According to r2SCAN meta-GGA, orthorhombic PdPt2Si (Cmcm) has a bulk modulus of 219 GPa. According to r2SCAN meta-GGA, cubic Au2Na3Sn (Fd-3m) has a bulk modulus of 38 GPa. According to r2SCAN meta-GGA, orthorhombic AsHgNaO4 (Cmcm) has a bulk modulus of 68 GPa. At the r2SCAN+rVV10 level, monoclinic FeSbSe (P2_1/c) shows a bulk modulus of 123 GPa. At the r2SCAN meta-GGA level, cubic Cu4GdIn (F-43m) shows a bulk modulus of 113 GPa. At the r2SCAN meta-GGA level, PtPb2 (I4/mcm) shows a bulk modulus of 83 GPa. At the r2SCAN meta-GGA level, tetragonal Mo4Nb3W2 (I4/mmm) shows a bulk modulus of 249 GPa. At the r2SCAN+U level, cubic MoO6Sc3 (Ia-3) shows a bulk modulus of 187 GPa. At the r2SCAN+rVV10 level, monoclinic Cu4K2Se9Y4 (C2/m) shows a bulk modulus of 53 GPa. At the r2SCAN meta-GGA level, monoclinic Co6FeZn3 (P2_1/m) shows a bulk modulus of 169 GPa. At the r2SCAN+D4 level, trigonal Bi3S2Te (P-3m1) shows a bulk modulus of 32 GPa. According to r2SCAN meta-GGA, Y3BiTe2 (Immm) has a bulk modulus of 63 GPa. According to r2SCAN+rVV10, Pr2CoSn4 (Amm2) has a bulk modulus of 68 GPa. According to r2SCAN+U, orthorhombic O3SmTi (Pnma) has a bulk modulus of 188 GPa. At the r2SCAN+rVV10 level, zinc-blende BePo shows a bulk modulus of 52 GPa. At the r2SCAN+rVV10 level, hexagonal CaSnZn (P6_3/mmc) shows a bulk modulus of 48 GPa.